fluorinated monoclinic ZrO2(-111), with 18.0 F per nm², reaction Zr(SCH3)2* + F* + CH3SH(g) → Zr(SCH3)3* + HF(g) at a top Zr atom (originally bonded to 6 F; already out on the surface, 6.4 Å from its lattice site), in a rebuilt form of the surface, 1.33 nm² cell by r²SCAN+rVV10 (remark: not checked against measurements; a state may be metastable; includes a rearrangement of the surface; the surface has many rebuilt forms, and lower ones may exist; the surface is metastable, as it has a lower form) → reaction energy of the ligand's uptake 0.80 eV
β-ZrF4(-111) surface, reaction Zr(HCOO)2* + F* + HCOOH(g) → Zr(HCOO)3* + HF(g) at a top Zr atom (originally bonded to 6 F), 1.80 nm² supercell by r²SCAN+rVV10 (remark: not checked against measurements) → reaction energy of the ligand's uptake -0.10 eV